DFT results

gaseous benzotriazole | CCSD(T)//ωB97X-D3(BJ) | vertical ionization energy 9.12 eV | adiabatic ionization energy 8.87 eV
gaseous MoCpCl2, name: dichloro(cyclopentadienyl)molybdenum | B2GP-PLYP-D3(BJ)//ωB97X-D3(BJ) (remark: not checked against measurements) | vertical ionization energy 7.44 eV | adiabatic ionization energy 7.11 eV | vertical electron affinity 1.56 eV | adiabatic electron affinity 1.77 eV | anion vertical detachment energy 1.94 eV
gaseous Sn(tBu)(NMe2)2, name: (tert-butyl)bis(dimethylamido)tin | B2GP-PLYP-D3(BJ)//ωB97X-D3(BJ) (remark: not checked against measurements) | vertical ionization energy 6.29 eV | adiabatic ionization energy 5.85 eV | vertical electron affinity 1.33 eV | adiabatic electron affinity 1.98 eV | anion vertical detachment energy 2.29 eV
gaseous SnF4(thf), name: tetrafluoro(tetrahydrofuran)tin | ωB97M-V//ωB97X-D3(BJ) (remark: not checked against measurements) | vertical ionization energy 11.49 eV | adiabatic ionization energy (the cation is in loosely held pieces) 10.04 eV | vertical electron affinity 0.20 eV | adiabatic electron affinity (the anion is in loosely held pieces) 1.76 eV | anion vertical detachment energy (the anion is in loosely held pieces) 4.32 eV
gaseous AgCl(CO), name: carbonylchlorosilver | CCSD(T)//ωB97X-D3(BJ) (remark: not checked against measurements) | vertical ionization energy 9.94 eV | adiabatic ionization energy 9.85 eV | vertical electron affinity 0.38 eV | adiabatic electron affinity 0.82 eV | anion vertical detachment energy 1.38 eV
gaseous OsCl, name: osmium monochloride | ωB97M-V//ωB97X-D3(BJ) (remark: not checked against measurements; includes a large, rough spin-orbit shift) | vertical ionization energy 8.62 eV | adiabatic ionization energy 8.62 eV | vertical electron affinity 1.48 eV | adiabatic electron affinity 1.72 eV
gaseous Mo(CO)5(OH2), name: aquapentacarbonylmolybdenum | r2SCAN-D4//ωB97X-D3(BJ) (remark: not checked against measurements) | vertical ionization energy 8.03 eV | adiabatic ionization energy 7.77 eV | vertical electron affinity 1.07 eV | adiabatic electron affinity (the anion is in loosely held pieces) 1.60 eV | anion vertical detachment energy (the anion is in loosely held pieces) 2.57 eV
gaseous Si(OMe)2, name: dimethoxosilicon | ωB97M-V//ωB97X-D3(BJ) (remark: not checked against measurements) | vertical ionization energy 9.24 eV | adiabatic ionization energy 8.60 eV